1. ScMgPdPt (space group F-43m): r2SCAN meta-GGA ħω_p 6.35 eV, √⟨v_F²⟩ 6.73 ×10⁵ m/s, resistivity–mean free path product (ρλ) 9.02 ×10⁻¹⁶ Ω m²
2. Pd₂Ni₂TiZr₂As₄ (space group Pm): r2SCAN meta-GGA ħω_p 1.09 eV, √⟨v_F²⟩ 2.30 ×10⁵ m/s, resistivity–mean free path product (ρλ) 101 ×10⁻¹⁶ Ω m², ħω_p,min 0.87 eV, maximum plasma frequency 1.22 eV, product of bulk resistivity and mean free path (ρ_0λ) along the optimal axis 86.1 ×10⁻¹⁶ Ω m²
3. GaRhGe₂ (space group Cmcm): r2SCAN meta-GGA ħω_p 3.64 eV, √⟨v_F²⟩ 6.50 ×10⁵ m/s, resistivity–mean free path product (ρλ) 26.4 ×10⁻¹⁶ Ω m², ħω_p,min 2.49 eV, maximum plasma frequency 4.36 eV, product of bulk resistivity and mean free path (ρ_0λ) along the optimal axis 21.1 ×10⁻¹⁶ Ω m²
4. Ga₉Rh₂Sr (space group P6/mmm): r2SCAN meta-GGA ħω_p 3.33 eV, √⟨v_F²⟩ 7.56 ×10⁵ m/s, resistivity–mean free path product (ρλ) 34.2 ×10⁻¹⁶ Ω m², ħω_p,min 3.10 eV, maximum plasma frequency 3.75 eV, product of bulk resistivity and mean free path (ρ_0λ) along the optimal axis 27.7 ×10⁻¹⁶ Ω m²